Calculations on Gd2CN2O2 (P-3m1) (-0.75% biaxial strain in the (0001) plane) with r²SCAN yield a volume of 14.4 Å³ per atom.

Calculations on Cd3S2Te (Immm) with TPSS yield a density of states within about 0.2 eV of the Fermi level of 0.119 states/eV per atom.

With GGA-PBEsol, we obtain for MgHg4STe4 (I-4m2) a lattice constant a of 4.532 Å, a lattice constant c of 31.56 Å, a density of 7.016 g/cm³ and a mean distance to the nearest neighbour of 2.740 Å.

With GGA-PBEsol, we obtain for palmierite-type Ba3Nb2O8 a formation energy of -2.96 eV per atom.

With r²SCAN, we obtain for Zr2TiCo3Cu6 (Cmmm) a formation energy of -0.09 eV per atom.

With r²SCAN, we obtain for ordered CdSe0.25Te0.75 (P3m1) (on the lattice of Cd4STe3) a mean distance to the nearest neighbour of 2.746 Å and a mean distance from the Se site to its 4 nearest neighbours of 2.691 Å.

Calculations on Mn2Co3Pt4Ni3 (P2/m) (+1.5% biaxial strain in the (001) plane) with GGA-PBEsol yield a density of states within about 0.4 eV of the Fermi level of 1.301 states/eV per atom, a spin polarisation near the Fermi level of -20.80 %, a largest spin moment on one atom of 3.242 μB, an energy relative to the unstrained cell of 3.890 meV/atom and a mean in-plane stress, positive in tension of 3.418 GPa.

Calculations on Li3ClI2 (Imm2) with GGA-PBEsol yield a volume of 27.8 Å³ per atom.

Calculations on B4N2PAs (Pmm2) with vdW-DF-cx yield a volume of 12.4 Å³ per atom.

Calculations on HfIrIn5 (P4/mmm) with PET-OMat-S (machine-learned potential) yield a volume of 22.3 Å³ per atom.

With GGA-PBEsol, we obtain for Co2Ag2CuIr (C2/m) a density of 12.05 g/cm³, a mean distance to the nearest neighbour of 2.518 Å, a lattice constant a of 9.410 Å, a lattice constant b of 5.318 Å, a lattice constant c of 7.982 Å and a β of the conventional cell of 125.6 °.

With GGA-PBEsol, we obtain for Ca2CdPt4Ge3 (P-4m2) a formation energy of -0.73 eV per atom.